{"compound": "a-InGaZnO4 at a low density of 5.24 g/cm³", "system": "O atom (neighbours Zn at 1.98 Å (which has 4 O), Zn at 1.99 Å (4 O), In at 2.20 Å (3 O), In at 2.30 Å (6 O); 5.43 Å from the defect) at an O vacancy holding one H (charge 0; as H on metal; the missing O was bonded to 2 Ga and 1 Zn; nearest metals Zn at 1.8 Å, Ga at 2.0 Å, Ga at 2.8 Å, Ga at 3.7 Å and Ga at 4.0 Å)", "method": "HSE06 on r2SCAN geometries", "remark": "a learned potential made the glass; this form is never the stable one in HSE06", "integrated s spin density within the atom's PAW sphere [electrons]": 0.009, "l = 1 projected spin population in the atom's PAW augmentation sphere [electrons]": 0.056}